Computed values

single Cu atom on freestanding pristine monolayer 1H-WSe2 | r²SCAN+rVV10 (remark: not checked against measurements) | through-sheet diffusion barrier from where the atom lands 2.17 eV
one Bi atom on free-standing monolayer 1H-WSe2 with one Se vacancy in the upper face | RPBE on r²SCAN+rVV10 geometries (remark: not checked against measurements) | ΔE‡ for downward passage through the sheet, relative to the landing site on the upper face 7.40 eV | through-layer migration barrier for an atom landing on the lower face, relative to its landing site 5.42 eV